Simulation summary

Within HSEsol, CsInSnCl6 (space group P21) is found to have a computed band gap of 4.44 eV.
magnesium hexafluorogermanate (space group #148) was studied in HSE, where its computed band gap equals 8.73 eV.